DFT results

Q: What does transition-state theory on r²SCAN-D4//PBE0-D3(BJ) give for the gas-phase reaction SiF4 + H2S → SiF3(SH) + HF (remark: not checked against measurements; the barrier from the reactants' complex may be much higher)?
A: The base-10 logarithm of the per-molecule reaction rate in s⁻¹ at 200 °C and p(co-reactant) = 100 Pa is -13.4, the base-10 logarithm of the per-molecule reaction rate in s⁻¹ at 300 °C and p(co-reactant) = 100 Pa is -10.5 and the base-10 logarithm of the per-molecule reaction rate in s⁻¹ at 400 °C and p(co-reactant) = 100 Pa is -8.4.

Task: estimate the transition-state theory on r²SCAN-D4//PBE0-D3(BJ) result for the gas-phase reaction MoOBr3 + NH3 → MoOBr2(NH2) + HBr (remark: not checked against measurements; the saddle lies below the separated products; the barrier from the reactants' complex may be much higher).
Answer: base-10 logarithm of the per-molecule reaction rate in s⁻¹ at 200 °C and p(co-reactant) = 100 Pa -3.3, base-10 logarithm of the per-molecule reaction rate in s⁻¹ at 300 °C and p(co-reactant) = 100 Pa -2.3 and base-10 logarithm of the per-molecule reaction rate in s⁻¹ at 400 °C and p(co-reactant) = 100 Pa -1.6

Q: What does transition-state theory on ωB97M(2)//PBE0-D3(BJ) give for the gas-phase reaction Si2Cl6 + H2O → Si(SiCl3)Cl2(OH) + HCl (remark: not checked against measurements; the barrier from the reactants' complex may be much higher)?
A: The base-10 logarithm of the per-molecule reaction rate in s⁻¹ at 200 °C and p(co-reactant) = 100 Pa is -5.3, the base-10 logarithm of the per-molecule reaction rate in s⁻¹ at 300 °C and p(co-reactant) = 100 Pa is -3.9 and the base-10 logarithm of the per-molecule reaction rate in s⁻¹ at 400 °C and p(co-reactant) = 100 Pa is -2.9.

Task: estimate the transition-state theory on r²SCAN-D4//PBE0-D3(BJ) result for the gas-phase reaction SnI4 + HF → SnFI3 + HI (remark: not checked against measurements; the barrier from the reactants' complex may be much higher).
Answer: base-10 logarithm of the per-molecule reaction rate in s⁻¹ at 200 °C and p(co-reactant) = 100 Pa -4.2, base-10 logarithm of the per-molecule reaction rate in s⁻¹ at 300 °C and p(co-reactant) = 100 Pa -2.9 and base-10 logarithm of the per-molecule reaction rate in s⁻¹ at 400 °C and p(co-reactant) = 100 Pa -1.9

Q: What does transition-state theory on PBE0-D3(BJ) give for the gas-phase reaction GeCp2 + H2O → GeCp(OH) + CpH (remark: not checked against measurements; the barrier from the reactants' complex may be much higher)?
A: The base-10 logarithm of the per-molecule reaction rate in s⁻¹ at 200 °C and p(co-reactant) = 100 Pa is -3.2, the base-10 logarithm of the per-molecule reaction rate in s⁻¹ at 300 °C and p(co-reactant) = 100 Pa is -2.3 and the base-10 logarithm of the per-molecule reaction rate in s⁻¹ at 400 °C and p(co-reactant) = 100 Pa is -1.6.

Task: estimate the transition-state theory on r²SCAN-D4//PBE0-D3(BJ) result for the gas-phase reaction Ti(OtBu)4 + H2O → Ti(OH)(OtBu)3 + tBuOH (remark: not checked against measurements; the saddle lies below the separated products; the barrier from the reactants' complex may be much higher).
Answer: base-10 logarithm of the per-molecule reaction rate in s⁻¹ at 200 °C and p(co-reactant) = 100 Pa -0.7, base-10 logarithm of the per-molecule reaction rate in s⁻¹ at 300 °C and p(co-reactant) = 100 Pa -0.4 and base-10 logarithm of the per-molecule reaction rate in s⁻¹ at 400 °C and p(co-reactant) = 100 Pa -0.1

Q: What does transition-state theory on r²SCAN-D4//PBE0-D3(BJ) give for the gas-phase reaction WO2I2 + NH3 → WO2I(NH2) + HI (remark: not checked against measurements; the barrier from the reactants' complex may be much higher)?
A: The base-10 logarithm of the per-molecule reaction rate in s⁻¹ at 200 °C and p(co-reactant) = 100 Pa is -3.8, the base-10 logarithm of the per-molecule reaction rate in s⁻¹ at 300 °C and p(co-reactant) = 100 Pa is -2.7 and the base-10 logarithm of the per-molecule reaction rate in s⁻¹ at 400 °C and p(co-reactant) = 100 Pa is -1.9.

Task: estimate the transition-state theory on CCSD(T)//PBE0-D3(BJ) result for the gas-phase reaction TiCl4 + H2 → TiHCl3 + HCl (remark: not checked against measurements).
Answer: base-10 logarithm of the per-molecule reaction rate in s⁻¹ at 200 °C and p(co-reactant) = 100 Pa -14.2, base-10 logarithm of the per-molecule reaction rate in s⁻¹ at 300 °C and p(co-reactant) = 100 Pa -10.8 and base-10 logarithm of the per-molecule reaction rate in s⁻¹ at 400 °C and p(co-reactant) = 100 Pa -8.5

Q: What does transition-state theory on ωB97M-V//PBE0-D3(BJ) give for the gas-phase reaction MoOCl3 + H2 → Mo(O)HCl2 + HCl (remark: not checked against measurements)?
A: The base-10 logarithm of the per-molecule reaction rate in s⁻¹ at 200 °C and p(co-reactant) = 100 Pa is -6.7, the base-10 logarithm of the per-molecule reaction rate in s⁻¹ at 300 °C and p(co-reactant) = 100 Pa is -4.8 and the base-10 logarithm of the per-molecule reaction rate in s⁻¹ at 400 °C and p(co-reactant) = 100 Pa is -3.5.

Task: estimate the transition-state theory on ωB97M-V//PBE0-D3(BJ) result for the gas-phase reaction Sn(tBu)(NMe2)3 + NH3 → Sn(NH2)(NMe2)3 + isobutane (remark: not checked against measurements; the barrier from the reactants' complex may be much higher).
Answer: base-10 logarithm of the per-molecule reaction rate in s⁻¹ at 200 °C and p(co-reactant) = 100 Pa -19.3, base-10 logarithm of the per-molecule reaction rate in s⁻¹ at 300 °C and p(co-reactant) = 100 Pa -15.5 and base-10 logarithm of the per-molecule reaction rate in s⁻¹ at 400 °C and p(co-reactant) = 100 Pa -12.8

Task: estimate the transition-state theory on PBE0-D3(BJ)//ωB97M-V result for the gas-phase reaction AlCl3 + H2O → AlCl2(OH) + HCl (remark: not checked against measurements; the saddle lies below the separated products; the reactants first form a complex; the barrier from the reactants' complex may be much higher).
Answer: base-10 logarithm of the per-molecule reaction rate in s⁻¹ at 200 °C and p(co-reactant) = 100 Pa 5.1, base-10 logarithm of the per-molecule reaction rate in s⁻¹ at 300 °C and p(co-reactant) = 100 Pa 5.2 and base-10 logarithm of the per-molecule reaction rate in s⁻¹ at 400 °C and p(co-reactant) = 100 Pa 4.9

Task: estimate the transition-state theory on PBE0-D3(BJ) result for the gas-phase reaction Sn(NMe2)4 + HF → SnF(NMe2)3 + HNMe2 (remark: not checked against measurements; the reactants first form a complex; the barrier from the reactants' complex may be much higher; at the collision or kT/h limit).
Answer: base-10 logarithm of the per-molecule reaction rate in s⁻¹ at 400 °C and p(co-reactant) = 100 Pa 6.9

Q: What does transition-state theory on ωB97M(2)//PBE0-D3(BJ) give for the gas-phase reaction PMe3 + H2O → PMe2(OH) + CH4 (remark: not checked against measurements; the barrier from the reactants' complex may be much higher)?
A: The base-10 logarithm of the per-molecule reaction rate in s⁻¹ at 200 °C and p(co-reactant) = 100 Pa is -30.4, the base-10 logarithm of the per-molecule reaction rate in s⁻¹ at 300 °C and p(co-reactant) = 100 Pa is -24.6 and the base-10 logarithm of the per-molecule reaction rate in s⁻¹ at 400 °C and p(co-reactant) = 100 Pa is -20.4.

Task: estimate the transition-state theory on PBE0-D3(BJ) result for the gas-phase reaction Al(OiPr)3 + H2S → Al(OiPr)2(SH) + iPrOH (remark: not checked against measurements; the saddle lies below the separated products; the reactants first form a complex; the barrier from the reactants' complex may be much higher).
Answer: base-10 logarithm of the per-molecule reaction rate in s⁻¹ at 200 °C and p(co-reactant) = 100 Pa 6.1, base-10 logarithm of the per-molecule reaction rate in s⁻¹ at 300 °C and p(co-reactant) = 100 Pa 5.5 and base-10 logarithm of the per-molecule reaction rate in s⁻¹ at 400 °C and p(co-reactant) = 100 Pa 5.0

Q: What does transition-state theory on PBE0-D3(BJ) give for the gas-phase reaction Ge(iPr-amd)2 + H2O → Ge(OH)(iPr-amd) + HiPr-amd (iPr-amd: N,N'-diisopropylacetamidinato) (remark: not checked against measurements; the reactants first form a complex; the barrier from the reactants' complex may be much higher)?
A: The base-10 logarithm of the per-molecule reaction rate in s⁻¹ at 200 °C and p(co-reactant) = 100 Pa is 2.5, the base-10 logarithm of the per-molecule reaction rate in s⁻¹ at 300 °C and p(co-reactant) = 100 Pa is 2.4 and the base-10 logarithm of the per-molecule reaction rate in s⁻¹ at 400 °C and p(co-reactant) = 100 Pa is 2.4.

Task: estimate the transition-state theory on ωB97M(2)//PBE0-D3(BJ) result for the gas-phase reaction ZnMe2 + HF → ZnMeF + CH4 (remark: not checked against measurements; the barrier from the reactants' complex may be much higher).
Answer: base-10 logarithm of the per-molecule reaction rate in s⁻¹ at 200 °C and p(co-reactant) = 100 Pa -0.8, base-10 logarithm of the per-molecule reaction rate in s⁻¹ at 300 °C and p(co-reactant) = 100 Pa 0.0 and base-10 logarithm of the per-molecule reaction rate in s⁻¹ at 400 °C and p(co-reactant) = 100 Pa 0.6